Calculated properties

| Crystal | Space group | Method | Elastic stiffness c44 [GPa] | ν$_H$ | Polycrystalline longitudinal elastic wave velocity v$_l$ [km/s] | Polycrystalline transverse sound velocity [km/s] | θ$_D$ from elastic constants [K] |
|---|---|---|---|---|---|---|---|
| rhombohedral ordered Mg$_{0.4}$Hg$_{0.2}$Zn$_{0.4}$O | R3m | MACE-MPA-0 (machine-learned potential) | 24.12 | 0.358 | 5.126 | 2.408 | 340.1 |